Calculated properties

With transition-state theory on r2SCAN+rVV10, we obtain for the reaction [C5H7O2]* + Ru(tmm)(CO)3 → [C5H7O2]Ru(tmm)(CO)2* + CO (Ru(tmm)(CO)3 = tricarbonyl(trimethylenemethane)ruthenium) at a full inhibitor layer of acetylacetone (enol) (bound by Hacac → C5H7O2* + ½ H2; 3.4 per nm²) on TiN(100) (clean surface) (at a gas pressure of 10 Pa, in a 1.78 nm² simulation cell) (remark: not checked against measurements; from a constrained structure, not a true saddle; its electronic state is in doubt; the final products' energy is unknown; with estimated vibrations) a lg(r_net / s⁻¹) per site, competing pathways excluded, T = 150 °C of -58.2, a lg(r_net / s⁻¹) per site, competing pathways excluded, T = 250 °C of -47.5 and a lg(r_net / s⁻¹) per site, competing pathways excluded, T = 350 °C of -40.2.
With transition-state theory on rev-vdW-DF2//r2SCAN+rVV10, we obtain for the reaction C5H7O2* + H* → Hacac at a full inhibitor layer of acetylacetone (enol) (bound by Hacac + OH* → C5H7O2* + H2O; 3.3 per nm²) on amorphous HfO₂ with 6.7 OH per 100 Å² of surface (1.19 nm² surface unit cell) (remark: r2SCAN+rVV10 missed its lab check on layers' densities and losses; one patch of a glass that a learned potential made; the loss may only thin the layer) a lg(r_net / s⁻¹) per site, competing pathways excluded, T = 150 °C of -6.1, a lg(r_net / s⁻¹) per site, competing pathways excluded, T = 250 °C of -1.2, a lg(r_net / s⁻¹) per site, competing pathways excluded, T = 350 °C of 2.0 and a lg(r_net / s⁻¹) per site, competing pathways excluded, T = 450 °C of 4.0.
Calculations on the reaction Hf(NMe2)4 → C8H23HfN4* + H* (by C-H scission; Hf(NMe2)4 = tetrakis(dimethylamido)hafnium) at a full inhibitor layer of 3-hexyne (bound by hexyne → C6H9* + H*; 2.6 per nm²), less one molecule per cell, on bare TiSi₂(001) in the C54 phase (at a gas pressure of 10 Pa, in a 1.57 nm² simulation cell) with transition-state theory on optB88-vdW//r2SCAN+rVV10 (remark: not checked against measurements; assumes that the H is carried off; from a constrained structure, not a true saddle; the slab has a lower form; with estimated vibrations) yield a lg(r_net / s⁻¹) per site, competing pathways excluded, T = 150 °C of -0.9, a lg(r_net / s⁻¹) per site, competing pathways excluded, T = 250 °C of -0.7 and a lg(r_net / s⁻¹) per site, competing pathways excluded, T = 350 °C of -1.8.
With transition-state theory on rev-vdW-DF2//r2SCAN+rVV10, we obtain for the reaction O-H* + Hf(NMe2)4 → O-Hf(NMe2)3* + HNMe2 (Hf(NMe2)4 = tetrakis(dimethylamido)hafnium) at a full inhibitor layer of 3-hexyne (bound by hexyne + H* → C6H11*; 2.8 per nm²), less one molecule per cell, on Cu2O(100) with 5.6 bridging OH per nm² (a model of copper's native oxide) (1.43 nm² cell, gas at 10 Pa) (remark: not checked against measurements; with estimated vibrations) a lg(r_net / s⁻¹) per site, competing pathways excluded, T = 150 °C of -7.3, a lg(r_net / s⁻¹) per site, competing pathways excluded, T = 250 °C of -7.2 and a lg(r_net / s⁻¹) per site, competing pathways excluded, T = 350 °C of -7.1.
With transition-state theory on r2SCAN+rVV10, we obtain for the reaction HfCp(NMe2)3 → Hf(C5H5)(NMe2)2* + NMe2* (HfCp(NMe2)3 = (cyclopentadienyl)tris(dimethylamido)hafnium) at a full inhibitor layer of butanethiol (bound by BuSH → C4H9* + S* + ½ H2; 2.7 per nm²) on bare tungsten(110) (at a gas pressure of 10 Pa, in a 1.48 nm² simulation cell) (remark: not checked against measurements; an unconfirmed saddle; the inhibitors move aside, over an unknown barrier; the product can fall back, so it assumes a further step that takes 1 s; with estimated vibrations) a lg(r_net / s⁻¹) per site, competing pathways excluded, T = 150 °C of -25.3, a lg(r_net / s⁻¹) per site, competing pathways excluded, T = 250 °C of -24.3 and a lg(r_net / s⁻¹) per site, competing pathways excluded, T = 350 °C of -23.6.
Calculations on the reaction O-H* + Zr(NMe2)4 → O-Zr(NMe2)3* + HNMe2 (Zr(NMe2)4 = tetrakis(dimethylamido)zirconium) at a full inhibitor layer of (dimethylamino)trimethylsilane (bound by SiMe3(NMe2) + H* → SiC3H9* + C2H7N; 2.8 per nm²), less one molecule per cell, on amorphous SiO₂ with 4.1 OH per 100 Å² of surface (at a gas pressure of 10 Pa, in a 1.45 nm² simulation cell) with transition-state theory on rev-vdW-DF2//r2SCAN+rVV10 (remark: not checked against measurements; from a constrained structure, not a true saddle; one patch of a glass that a learned potential made; the slab has a lower form; with estimated vibrations) yield a lg(r_net / s⁻¹) per site, competing pathways excluded, T = 150 °C of -2.5, a lg(r_net / s⁻¹) per site, competing pathways excluded, T = 250 °C of -3.0 and a lg(r_net / s⁻¹) per site, competing pathways excluded, T = 350 °C of -3.4.
With transition-state theory on r2SCAN+rVV10, we obtain for the reaction SiMe3Cl → C3H8ClSi* + H* (by C-H scission; SiMe3Cl = chlorotrimethylsilane) on bare ruthenium(0001) (at a gas pressure of 10 Pa, in a 1.01 nm² simulation cell) (remark: this method missed its lab check on sticking probabilities; assumes that the H is carried off) a lg(r_net / s⁻¹) per site, competing pathways excluded, T = 150 °C of 4.4, a lg(r_net / s⁻¹) per site, competing pathways excluded, T = 250 °C of 4.1, a lg(r_net / s⁻¹) per site, competing pathways excluded, T = 350 °C of 3.7 and a lg(r_net / s⁻¹) per site, competing pathways excluded, T = 450 °C of 3.4.
With transition-state theory on optB88-vdW//r2SCAN+rVV10, we obtain for the reaction CH3S* + H2O → MeSH + OH* at a full inhibitor layer of methanethiol (bound by MeSH → CH3S* + ½ H2; 6.1 per nm²) on bare Cu(111) (1.48 nm² cell, gas at 10 Pa) (remark: r2SCAN+rVV10 missed its lab check on layers' densities and losses; a higher saddle may lie on the way; a lower path may exist) a lg(r_net / s⁻¹) per site, competing pathways excluded, T = 150 °C of -6.3, a lg(r_net / s⁻¹) per site, competing pathways excluded, T = 250 °C of -5.0, a lg(r_net / s⁻¹) per site, competing pathways excluded, T = 350 °C of -4.1 and a lg(r_net / s⁻¹) per site, competing pathways excluded, T = 450 °C of -3.4.
Calculations on the reaction Mo(CO)6 → Mo(CO)6* (between the inhibitors) at a full inhibitor layer of C6H6 (bound by C6H6 → C6H5* + ½ H2; 2.6 per nm²) on bare Mo(110) (1.54 nm² cell, gas at 10 Pa) with transition-state theory on optB88-vdW//r2SCAN+rVV10 (remark: not checked against measurements; from a constrained structure, not a true saddle; the inhibitors move aside, over an unknown barrier; the top may be a constrained point on the way into the layer; with estimated vibrations) yield a lg(r_net / s⁻¹) per site, competing pathways excluded, T = 150 °C of -2.6, a lg(r_net / s⁻¹) per site, competing pathways excluded, T = 250 °C of -2.5 and a lg(r_net / s⁻¹) per site, competing pathways excluded, T = 350 °C of -2.3.
With transition-state theory on ωB97M-V//r2SCAN+rVV10, we obtain for the reaction N-H* + PCl3 → N-PCl2* + HCl on amorphous Si₃N₄ with 4.3×10¹⁴ cm⁻² NH₂ and 4.3×10¹⁴ cm⁻² NH (at a gas pressure of 10 Pa, in a 1.16 nm² simulation cell) (remark: r2SCAN+rVV10 missed its lab check on sticking probabilities; its edge-sharing tetrahedra may be unusually reactive; one patch of a glass that a learned potential made; the adsorbed by-product has given its proton to another atom; the adsorbed molecule has a nearly broken bond; the slab has a lower form) a lg(r_net / s⁻¹) per site, competing pathways excluded, T = 150 °C of 3.4, a lg(r_net / s⁻¹) per site, competing pathways excluded, T = 250 °C of 2.7, a lg(r_net / s⁻¹) per site, competing pathways excluded, T = 350 °C of 2.2 and a lg(r_net / s⁻¹) per site, competing pathways excluded, T = 450 °C of 1.9.
Calculations on the reaction [C2H5O]* + Mo(PhEt)2 → [C2H5O]Mo(PhEt)* + PhEt (Mo(PhEt)2 = bis(ethylbenzene)molybdenum) at a full inhibitor layer of ethanol (bound by EtOH + OH* → C2H5O* + H2O; 5.4 per nm²) on amorphous Al2O3 with 7.2 OH per nm² (1.11 nm² cell, gas at 10 Pa) with transition-state theory on HSE06-D3(BJ)//r2SCAN+rVV10 (remark: not checked against measurements; an unconfirmed saddle; crowded by its periodic images; one patch of a glass that a learned potential made; the separated products may be too high; the slab has a lower form; with estimated vibrations) yield a lg(r_net / s⁻¹) per site, competing pathways excluded, T = 150 °C of -29.9, a lg(r_net / s⁻¹) per site, competing pathways excluded, T = 250 °C of -24.6 and a lg(r_net / s⁻¹) per site, competing pathways excluded, T = 350 °C of -21.0.
Calculations on the reaction N-H* + Ru(EtCp)(dmpd) → N-Ru(EtCp)* + Hdmpd (Ru(EtCp)(dmpd) = (2,4-dimethylpentadienyl)(ethylcyclopentadienyl)ruthenium) on AlN(0001) with θ(NH₂) = 0.75 and θ(NH₃) = 0.25 per top-layer Al atom (at a gas pressure of 10 Pa, in a 1.00 nm² simulation cell) with transition-state theory on rev-vdW-DF2//r2SCAN+rVV10 (remark: this method missed its lab check on sticking probabilities; a higher saddle may lie on the way; crowded by its periodic images; the polar slab has an unscreened field) yield a lg(r_net / s⁻¹) per site, competing pathways excluded, T = 150 °C of -25.4, a lg(r_net / s⁻¹) per site, competing pathways excluded, T = 250 °C of -20.7, a lg(r_net / s⁻¹) per site, competing pathways excluded, T = 350 °C of -17.6 and a lg(r_net / s⁻¹) per site, competing pathways excluded, T = 450 °C of -15.3.